{"compound": "Bi3 Ge2 Sb1 Se8", "space_group": "Pm", "method": "r2SCAN+rVV10", "mean bond length at the Bi site for 6-fold coordination [Å]": 2.954, "mean bond length at the Sb site for 6-fold coordination [Å]": 2.901}
{"compound": "Bi1 O7 Sb1 Te2", "space_group": "C2", "method": "HSE06", "mean bond length at the Bi site for 6-fold coordination [Å]": 2.381, "mean bond length at the Sb site for 6-fold coordination [Å]": 2.351}
{"compound": "monoclinic BaBiO3", "space_group": "C2/m", "method": "r2SCAN", "mean bond length at the Bi site for 6-fold coordination [Å]": 2.216}
{"compound": "Au6 Bi1 Sb3 Sn2", "space_group": "Amm2", "method": "r2SCAN", "mean bond length at the Bi site for 6-fold coordination [Å]": 2.909}